Calculated properties

formula & space group & system & functional & result \\
\hline
Co$_4$Ga$_3$Sn & R$\bar{3}$m, no. 166 & - & GGA-PBEsol & DOS within ~0.4 eV of E$_F$ 0.580 states/eV per atom; degree of spin polarisation around E$_F$ 10.48 %; maximum local spin moment 0.595 μB \\
vanadyl molybdate (VMoO$_5$) & P4/n, no. 85 & Ta at the Mo position, 1 in 4 & r²SCAN & DOS within ~0.4 eV of E$_F$ 0.128 states/eV per atom; degree of spin polarisation around E$_F$ 98.20 %; total spin magnetic moment of the cell 3 μB; maximum local spin moment 0.544 μB \\
Al6N4PSb & Cm & neutral Al vacancy (site 2 of 6), 24-atom cell & mBEEF & DOS within ~0.4 eV of E$_F$ 0.207 states/eV per atom \\
CaPd2Zn2 & P4/mbm & Ag substituting for Pd, 1 in 12 & GGA-PBEsol & DOS within ~0.4 eV of E$_F$ 0.351 states/eV per atom \\
ZrTi2AgN & P4/mmm & neutral Ti vacancy, 30-atom cell & r2SCAN+D3(BJ)-ATM & DOS within ~0.4 eV of E$_F$ 0.788 states/eV per atom \\
SrZnSb$_2$ & P4/nmm, no. 129 & K at the Sr position, 1 in 8 & HSE & DOS within ~0.4 eV of E$_F$ 0.153 states/eV per atom \\
CaCo$_4$P$_2$ & P4$_2$/mnm, no. 136 & Y at the Ca position, 1 in 4 & r²SCAN & DOS within ~0.4 eV of E$_F$ 0.868 states/eV per atom \\
TaPt$_2$S$_2$Se$_4$ & Cm, no. 8 & neutral Pt vacancy (next to 1 S and 5 Se), 27-atom cell & optB88-vdW & DOS within ~0.4 eV of E$_F$ 0.345 states/eV per atom \\
PdIn$_2$ & C2/m, no. 12 & Sn at the In position (11-fold site), 1 in 24 & TM & DOS within ~0.4 eV of E$_F$ 0.371 states/eV per atom \\
ScRh$_4$Ga$_3$ & R$\bar{3}$m, no. 166 & Pd at the Rh position (8-fold site), 1 in 16 & mBEEF & DOS within ~0.4 eV of E$_F$ 0.357 states/eV per atom \\
PbRu2ZrO6 & R3 & Ga substituting for Pb, 1 in 4 & HSE & DOS within ~0.4 eV of E$_F$ 0.049 states/eV per atom; degree of spin polarisation around E$_F$ -98.64 %; total spin magnetic moment of the cell 7 μB; maximum local spin moment 0.727 μB \\
scandium monogermanide (ScGe) & Cmcm, no. 63 & - & HSE & DOS within ~0.4 eV of E$_F$ 0.386 states/eV per atom \\